First-principles data

| formula | symmetry | system | functional | remark | result |
|---|---|---|---|---|---|
| amorphous oxide with a metal composition of In:Ga:Zn = 2:3:1 | - | In atom (bonded to 6 O; 2.69 Å from the defect) at interstitial H (charge -1; as a hydroxyl; nearest metals Ga at 2.3 Å, In at 2.7 Å, In at 2.8 Å, In at 3.1 Å and Ga at 3.2 Å) | HSE06 on r2SCAN geometries | such values missed their lab check, which had only other elements; a learned potential made the glass; it may ionize in a larger cell; metals trap two of the electrons, and in HSE06 such forms are almost never as stable as charge +1 | C_Q (e²qQ/h) of ¹¹⁵In -195 MHz |
| Pt(CH3)2(CO)2 + Si2H6 → Pt(SiH3)(CH3)(CO)2 + SiH3CH3 (silylation, gas phase) | - | - | transition-state theory with Eckart tunneling on ωB97M-V//ωB97X-D3(BJ) | not checked against measurements; a far lower saddle may exist | log10 of the bimolecular rate constant in cm³/(molecule·s) at 100 °C (high-pressure limit) -27.6; log10 of the bimolecular rate constant in cm³/(molecule·s) at 200 °C (high-pressure limit) -25.0; log10 of the bimolecular rate constant in cm³/(molecule·s) at 300 °C (high-pressure limit) -23.3; log10 of the bimolecular rate constant in cm³/(molecule·s) at 400 °C (high-pressure limit) -22.1 |
| monoclinic HfO2 | P2_1/c | Ta_Hf-N_i, charge -3, spin 1/2, about C1 symmetry, nucleus: O with 3 Hf at 2.04 to 2.19 Å, part of the defect, 3.21 Å from the atom with the most spin | DFT-HSE06 | - | ¹⁷O A-tensor eigenvalue of smallest magnitude -4.13 MHz; principal component of A(¹⁷O) with the second-largest magnitude -4.64 MHz; ¹⁷O A-tensor eigenvalue of largest magnitude -17.6 MHz; core-polarization contribution to the ¹⁷O isotropic hyperfine coupling constant 3.44 MHz |
| gaseous AsFCl | - | name: chlorofluoroarsenic | G0W0@ωB97X-D3(BJ)//ωB97X-D3(BJ) | not checked against measurements | electron binding energy of occupied level 13, numbered downward from the highest with degenerate levels taken together 36.7 eV |
| surface-hydroxylated m-ZrO2(001) having 7.5 bridging hydroxyls (OH) per nm² and then taking up 5.6 HCl/nm² | - | 1.07 nm² slab cell | HSE06//r2SCAN+rVV10 | a rebuilt layer, which a real surface needn't reach | valence-band maximum (VBM) of the upper half-slab on the absolute vacuum scale -9.01 eV; lowest empty level of the top half of the slab, measured from vacuum -4.09 eV |
| gaseous Rh(CH2CHCH2)(NH2)2(CO) | - | - | ωB97X-D3(BJ) | a species has a lower, rearranged form | magnitude of the dipole moment 1.91 D |
| c-BN | - | Si_B-Va_B, charge -1, spin 1/2, about Cs symmetry, nucleus: N with 4 B at 1.56 to 1.59 Å, 2.43 Å from the atom with the most spin | r2SCAN on HSE06 geometries | in a test radical the isotropic part was over 25% off the all-electron value | isotropic part of the nitrogen-14 hyperfine tensor 9.38 MHz; dipolar hyperfine coupling T of ¹⁴N (A∥ = A_iso + 2T) 2.79 MHz |
| TaTiN2 | I4_1/amd | Si_N, chemically ordered alloy | RPBE on r2SCAN geometries | not checked against measurements | solution energy of Si relative to bulk Si and N2 5.23 eV |
| Ta2N | P-3m1 | freestanding (10-10) thin film (t = 1.78 nm), 20-layer slab, Ta-terminated on both sides, outermost Ta–Ta interlayer spacing 0.89 Å before relaxation, transport along [0001] at 300 K | PBEsol on rescaled r2SCAN geometries | not checked against measurements; functionals differ widely on its moments | Sharvin conductance per width G_Sh/W at a Fermi-level offset of -0.2 eV 14.9 G₀/nm; Sharvin conductance per width G_Sh/W at a Fermi-level offset of -0.1 eV 15.6 G₀/nm; Sharvin conductance per width G_Sh/W at a Fermi-level offset of +0.1 eV 15.8 G₀/nm; Sharvin conductance per width G_Sh/W at a Fermi-level offset of +0.2 eV 15.3 G₀/nm |
| RhAl | Pm-3m | Ir on Rh's site, rich limits set by the pure elements or spontaneous vacancies, ignoring other compounds | RPBE on r2SCAN geometries | not checked against measurements | dissolution energy of Ir from bulk Ir (Rh-rich) 0.03 eV; dissolution energy of Ir from bulk Ir (Al-rich) -1.55 eV |
| the gas-phase dissociation Co(CF3)(CO)3⁻ → Co(CF3)(CO)2⁻ + CO | - | - | ωB97M-V//ωB97X-D3(BJ) | not checked against measurements; the double hybrid and the other functionals disagree | D(0 K) 1.17 eV |
| cyclo[CH2CH2CH2CH2CHCH]* + * → cyclo[CH2CH2CH2CHCHCH]* + H* on Si-terminated MoSi2(10-11) of the hexagonal polymorph | - | - | optB88-vdW//rev-vdW-DF2 | not checked against measurements | energy of reaction with all species adsorbed separately 0.48 eV |
| diffusion of the N vacancy along the Σ9 (221)[1-10] symmetric tilt grain boundary in rock-salt TiN | - | - | DFT-r2SCAN | not checked against measurements | point-defect segregation energy from bulk TiN (negative if exothermic) -0.27 eV |
| clean (001) surface of InAs in the β2(2×4) structure | - | reaction Ga(C2H5)3(g) → Ga(C2H5)2* + C2H5* (dissociative adsorption) at the two atoms of one dimer (bare As and bare As), dimer in the top layer, surface cell of 2.96 nm² | HSE06-D3(BJ)//r2SCAN+rVV10 | not checked against measurements | adsorption energy before reaction (negative if bound) -1.20 eV; reaction energy ΔE, separated reactants → product -1.99 eV |
| amorphous oxide with a metal composition of In:Ga:Zn = 1:4:1 | - | O atom (bonded to 1 In and 2 Ga; 2.73 Å from the defect) at interstitial H (charge +1; as a hydroxyl; nearest metals Ga at 2.3 Å, In at 2.5 Å, In at 2.5 Å, Ga at 2.6 Å and Ga at 2.8 Å) | HSE06 on r2SCAN geometries | such values missed their lab check; a learned potential made the glass | ¹⁷O quadrupolar coupling constant C_Q 6.89 MHz |
| ring-opening reaction of cyclo[CCHCHCHCHCH]* to adsorbed CHCHCHCHCHC over Co(0001) | - | - | harmonic transition-state theory on rev-vdW-DF2 | this method missed its lab check on barriers | log10 of the forward rate constant in s⁻¹ at 200 °C 5.7; log10 of the forward rate constant in s⁻¹ at 300 °C 6.9; log10 of the forward rate constant in s⁻¹ at 400 °C 7.8; 300 °C reverse rate constant, log10(k/s⁻¹) 6.5 |
| galena (PbS) | Fm-3m | Sb on S's site, with the pure elements as reservoirs | DFT-HSE06 | not checked against measurements | ΔH_f (E_F = E_VBM + E_g/2) 1.91 eV; equilibrium charge state for a mid-gap Fermi level -1 e; energy of formation for net charge -1 with the electron chemical potential at the VBM 2.31 eV |
| Ta diffusion in bulk Mo | - | - | DFT-r2SCAN | this method missed its lab check | Q_d, including any defect formation 4.49 eV |
| GaN in the flat-layer P6_3/mmc-type hexagonal structure (planarity imposed), 16.7% of cation sites occupied by In | - | pinned to the wurtzite polymorph's (0001) surface mesh, biaxial in-plane strain of -3%, cation disorder from a single Ga40In8N48 SQS | DFT-r2SCAN | not checked against measurements | lattice constant a 3.147 Å; cell parameter c 6.053 Å |
| clean Cu(100) | - | band of the antisymmetric N-C stretch of CH3 bonded to N (mixed with the rock of CH3 bonded to N; one mode per cell) at the reacting site after the step SiMe3(NMe2) → SiMe3* + NMe2*, 1.0 nm² per periodic cell | rev-vdW-DF2 | not checked against measurements; the product may have lower forms | infrared intensity I_⊥ (per cell, field perpendicular to the surface plane) 0.0 km/mol |
| B penetration into Ti5Si3(0001) (Si/Ti termination) | - | B areal density 2.1 nm⁻², from the energetically preferred site in the top 2.15 Å to that 2.15–4.3 Å below the surface | r2SCAN+rVV10 on rescaled rev-vdW-DF2 geometries | not checked against measurements; the slab may have a lower magnetic state | energy barrier for the entire pathway, neglecting zero-point vibrational energy 3.65 eV |
| vacant Si site near the boundary between Si2N2O and a Si(001) substrate | - | Δz = 5.0 Å into Si from interface 2, site with coordination 4 (all Si) | TASK | one site in one model; one charge is only metastable; a nearby site is lower; a lower state of another sort isn't counted; its rebonding leaves an atom further out short of a bond; not converged with the cell's size; the same calculation in HSE06 missed its lab check | (+2/+1) charge transition level above the Si VBM -0.32 eV; (+1/0) charge transition level above the Si VBM -0.46 eV |
| rutile TiO2 | P42/mnm | Mn on Ti's site, charge +1, spin 2, about C1 symmetry, nucleus: Mn with 6 O at 1.86 to 1.96 Å, part of the defect and with the most spin | r2SCAN on HSE06 geometries | a lower, rearranged state exists | net unpaired spin inside the atomic Voronoi polyhedron 2.729 electrons |
| perovskite SrTiO3 with 2 Na for Sr and 2 Nb for Ti in 8 formula units | - | one quasi-random cell, stress-free, space group P1, pseudocubic axes a ≤ b ≤ c, single domain at 0 K and fixed strain | DFT-PBEsol | the same calculation in r2SCAN+rVV10 missed its lab check; a very soft mode makes the permittivity uncertain along one axis; functionals give different space groups; the cell is polar, so this may be a frozen ferroelectric's response; omits the quantum motion that keeps real SrTiO3 non-polar | mean static dielectric constant ε_0 176; static κ along the a axis 260; static dielectric constant along b 82.7; static k value in the c direction 186 |
| SiC | P6_3mc | Si-site C at the C core of the basal 90° Shockley partial dislocation, 4H polytype, Burgers vector 1/3⟨1-100⟩, line along ⟨11-20⟩, glide plane (0001), core structure: glide set, with the single-period reconstruction, one defect per 12.3 Å of line | HSE06 on r2SCAN geometries | the same calculation in r2SCAN missed its lab check in Si | defect–dislocation binding energy for q = 0, positive for attraction 1.02 eV |
| the aqueous cleavage of the In-N bond of In(OH)2(H2O)-NHIn(OH)2(H2O) (a cluster model of InN) by HCl | - | 3 further explicit waters, etchant at 1 mol/L, its parts already together, a path on which the metal first binds the new group | PBE0-D3(BJ)/SMD//B3LYP-D4 | this method missed its lab check; the change with temperature is unreliable; the metal has fewer neighbors than in many solids, so may react far more easily than its film; the metal may hold too few waters; ωB97M-V's barriers on metals are below measured ones; forms with a further bridge, which can be much lower, were left out | per-bond log10 TST rate (rate in s⁻¹) for 1 M preassociated etchant at T = 80 °C 4.5 |
| a free-standing (101) film of 8 cation layers cut from non-polar orthorhombic (Pbcn) Hf0.5Zr0.5O2 | - | indexed on a 4.9 × 5.7 × 5.2 Å cell, Hf and Zr in alternate planes, bare | one-shot HSE06 on r2SCAN+rVV10 orbitals and geometries | not checked against measurements; it may have no barrier to the lower form; only metastable; the k-mesh can miss a band edge | electron affinity from the bulk CBM at the surface with the lower vacuum level 1.63 eV |
| N2_i molecule in a-In-Ga-Zn-O at an In:Ga:Zn atomic ratio of 5:1:6 | - | averaged over void-adjacent sites | DFT-r2SCAN | a learned potential made the glass; not checked against measurements; a lower hop is often missed; one hop doesn't show how mobile it is | barrier height of the easiest single hop of N2 to a new site, charge state 0 1.70 eV |
| zinc-blende SiGe | F-43m | B on Ge's site next to a vacancy of Si, an ordered alloy, charge -1, C3v symmetry, local vibrational mode: the 3rd highest of 3, 2-fold degenerate, in a phonon gap | PBEsol at r2SCAN's lattice | its lab check passed, but had no case like this; the ground state's spin is unsure; another spin is lower in r2SCAN | harmonic vibrational frequency (64-site supercell, single k-point) 260 cm⁻¹ |
| Al(CH3)3Br adsorbed on Al-terminated Al3Ta(110) precovered with 8.6 C per nm² | - | 1.4 nm² cell | RPBE//rev-vdW-DF2 | the same calculation in rev-vdW-DF2 missed its lab check on clean surfaces; the surface itself rearranges; the layer rearranges into a lower form than its reference; may include a further rebuilding of the surface | formation energy (reference phases: Al(s), HBr(g), CH4(g), H2(g)) -0.29 eV; ΔE_ads relative to the clean surface (positive = weaker adsorption) -0.89 eV |
| A-type La2O3 | - | Ge_La-Si_La, charge 0, C1 but nearly Cs symmetry, local vibrational mode: the 3rd highest of 4 found about its light atoms, mainly a stretch of O-Si | DFT-r2SCAN | its lab check passed, but had no case like this | harmonic vibrational frequency 817 cm⁻¹; harmonic LVM frequency ω with ³⁰Si instead of ²⁸Si as the defect Si atom 811 cm⁻¹; harmonic wavenumber after ¹⁶O → ¹⁸O isotopic substitution of one oxygen atom 1.66 Å from the defect's silicon 789 cm⁻¹ |
| Zr(C2H5)I3/D0_23-ZrAl3(110) (Al-terminated) | - | - | rev-vdW-DF2 | - | shortest Zr–Al bond length between adsorbate and surface 2.91 Å; d_min(Zr_ads-Zr_surf) 3.02 Å; shortest C–Al bond length between adsorbate and surface 2.20 Å; shortest I–Al bond length between adsorbate and surface 2.75 Å; d(Zr–C) in the adsorbate 2.49 Å; d(Zr–H) in the adsorbate 2.16 Å |